Simulation summary

| Crystal | Symmetry | System | Functional | Remark | Result |
|---|---|---|---|---|---|
| galena (PbS) | Fm-3m | Sn on S's site, in the growth that favours it most, with chemical potentials relative to the elements of 0 eV for Sn and -1.34 eV for S | r2SCAN+rVV10 with HSE06 band edges | not checked against measurements | formation energy in the +4 charge state with the Fermi level at the valence band maximum 0.70 eV; formation energy in the +2 charge state with the Fermi level at the valence band maximum 1.49 eV; formation energy in the +1 charge state with the Fermi level at the valence band maximum 1.95 eV; formation energy in the 0 charge state with the Fermi level at the valence band maximum 2.00 eV |
| Dy2O3 | Ia-3 | Pd on Dy's site, on the 8a site with 6 O neighbours at a mean 2.28 Å, in the growth that favours it most, with chemical potentials relative to the elements of -0.15 eV for Pd and -7.83 eV for Dy | r2SCAN with HSE06 band edges | the defect may not keep this charge in a larger cell; the guest's 4f shell is frozen; not checked against measurements | formation energy in the +2 charge state with the Fermi level at the valence band maximum -0.53 eV |
| HfZrO4 | P-1 | Sr on Hf's site, an ordered alloy, in the growth that favours it most, with chemical potentials relative to the elements of -5.72 eV for Sr and -9.21 eV for Hf | r2SCAN with HSE06 band edges | not checked against measurements | formation energy in the 0 charge state with the Fermi level at the valence band maximum 4.49 eV; formation energy in the -2 charge state with the Fermi level at the valence band maximum 6.75 eV; defect formation enthalpy with the Fermi energy at midgap 1.37 eV |
| ScAl7N8 | Cm, #8 | substitutional Mn impurity at the Sc site, an ordered alloy, in the growth that favours it most, with chemical potentials relative to the elements of -0.43 eV for Mn and -3.33 eV for Sc | r2SCAN with HSE06 band edges | the host itself is unstable; the chemical potentials are unsure; the defect may not keep this charge in a larger cell; an unsure finite-size correction; not checked against measurements | formation energy in the +3 charge state with the Fermi level at the valence band maximum -2.61 eV |
| α-beryllium oxide | - | substitutional Bi impurity at the Be site, with the pure elements as reservoirs | HSE06 | not checked against measurements | formation energy in the -1 charge state with the Fermi level at the valence band maximum 19.62 eV; formation energy in the -2 charge state with the Fermi level at the valence band maximum 27.23 eV; formation energy in the -3 charge state with the Fermi level at the valence band maximum 35.06 eV |
| CdTe (cadmium telluride) | - | substitutional Co impurity at the Cd site, in the growth that favours it most, with chemical potentials relative to the elements of 0 eV for Co and -0.72 eV for Cd | r2SCAN+rVV10 with HSE06 band edges | not checked against measurements | formation energy in the 0 charge state with the Fermi level at the valence band maximum 0.51 eV; formation energy in the -1 charge state with the Fermi level at the valence band maximum 1.97 eV; defect formation enthalpy with the Fermi energy at midgap 0.51 eV |
| InAlP2 | P-4m2, #115 | substitutional Nb impurity at the Al site, in the growth that favours it most, with chemical potentials relative to the elements of -1.45 eV for Nb and -0.74 eV for Al | r2SCAN with HSE06 band edges | the defect may not keep this charge in a larger cell; not checked against measurements | formation energy in the -2 charge state with the Fermi level at the valence band maximum 7.51 eV |
| tetragonal BTO | - | substitutional Gd impurity at the Ti site, with the pure elements as reservoirs | HSE06 | the perfect host is probably unstable at 0 K; a hybrid suits this metal reservoir poorly; the guest's 4f shell is frozen; not checked against measurements | formation energy in the +1 charge state with the Fermi level at the valence band maximum 2.22 eV |
| hexagonal La2O3 | P-3m1 | interstitial Pt, in the growth that favours it most, with chemical potentials relative to the elements of 0 eV for Pt | r2SCAN with HSE06 band edges | a lower state may be missing; not checked against measurements | formation energy in the -1 charge state with the Fermi level at the valence band maximum 8.31 eV; defect formation enthalpy with the Fermi energy at midgap 3.89 eV |
| cubic aluminum phosphide | - | interstitial Pd atom, in the growth that favours it most, with chemical potentials relative to the elements of -0.74 eV for Pd | r2SCAN with HSE06 band edges | a lower state may be missing; not checked against measurements | formation energy in the +2 charge state with the Fermi level at the valence band maximum 1.15 eV; formation energy in the 0 charge state with the Fermi level at the valence band maximum 1.53 eV; defect formation enthalpy with the Fermi energy at midgap 1.53 eV |
| rhombohedral bismuth(III) selenide | - | substitutional Cr impurity at the Bi site, in the growth that favours it most, with chemical potentials relative to the elements of -1.02 eV for Cr and 0 eV for Bi | r2SCAN+rVV10 with HSE06 band edges | not checked against measurements | formation energy in the 0 charge state with the Fermi level at the valence band maximum 0.59 eV; defect formation enthalpy with the Fermi energy at midgap 0.59 eV |
| InAl3P4 | P-43m, #215 | substitutional Si impurity at the P site, an ordered alloy, in the growth that favours it most, with chemical potentials relative to the elements of 0 eV for Si and -0.76 eV for P | r2SCAN with HSE06 band edges | not checked against measurements | formation energy in the +3 charge state with the Fermi level at the valence band maximum 2.22 eV; formation energy in the +1 charge state with the Fermi level at the valence band maximum 1.79 eV; formation energy in the 0 charge state with the Fermi level at the valence band maximum 2.01 eV; formation energy in the -1 charge state with the Fermi level at the valence band maximum 2.78 eV; defect formation enthalpy with the Fermi energy at midgap 1.58 eV |
| ZrSiO4 (zirconium silicate) | I4_1/amd, #141 | interstitial W atom, with the pure elements as reservoirs | HSE06 | a lower state may be missing; a hybrid suits this metal reservoir poorly; not checked against measurements | formation energy in the +4 charge state with the Fermi level at the valence band maximum -6.48 eV |
| tellurobismuthite (bismuth telluride) | - | substitutional Hf impurity at the Bi site, in the growth that favours it most, with chemical potentials relative to the elements of -2.04 eV for Hf and 0 eV for Bi | r2SCAN+rVV10 with HSE06 band edges + a hydrogenic model with r2SCAN's band mass | not checked against measurements | formation energy in the 0 charge state with the Fermi level at the valence band maximum 0.74 eV |
| Ga7AlAs8 | F-43m, #216 | substitutional B impurity at the Al site, an ordered alloy, in the growth that favours it most, with chemical potentials relative to the elements of -0.24 eV for B and -1.25 eV for Al | r2SCAN with HSE06 band edges | not checked against measurements | formation energy in the 0 charge state with the Fermi level at the valence band maximum 1.02 eV; defect formation enthalpy with the Fermi energy at midgap 1.02 eV |
| Si2CN4 (silicon carbodiimide nitride) | Aea2, #41 | substitutional Mg impurity at the C site, with chemical potentials relative to the elements of -3.01 eV for Mg and 0 eV for C | r2SCAN with HSE06 band edges | the host itself is unstable; the chemical potentials are unsure; not converged with the cell's size; an unsure finite-size correction; not checked against measurements | formation energy in the +4 charge state with the Fermi level at the valence band maximum 0.22 eV; formation energy in the +3 charge state with the Fermi level at the valence band maximum 0.19 eV |